transition-state theory on RPBE with r²SCAN+rVV10's prefactor predicts that an isolated Na adatom on H-covered Ru(0001) (1 ML H, fcc sites) (remark: the same calculation in r2SCAN+rVV10 missed its lab check on barriers) has a rate per path of hopping in the easiest direction (25 °C) of 7.9e+10 s⁻¹ and a rate per path of hopping in the easiest direction (100 °C) of 1.7e+11 s⁻¹.